First-principles data

HSE06 on r²SCAN geometries run on InGaZnO4 in the amorphous state, O atom (bonded to 1 Ga and 3 Zn; 3.77 Å from the defect) at interstitial H (charge -1; as a hydroxyl; nearest metals In at 2.6 Å, Zn at 2.6 Å, Ga at 2.7 Å, Ga at 2.8 Å and In at 3.0 Å) (remark: such values missed their lab check; a learned potential made the glass; metals trap two of the electrons, and in HSE06 such forms are almost never as stable as charge +1; includes a lasting rearrangement of the glass) finished: NQCC C_Q for ¹⁷O = -4.02 MHz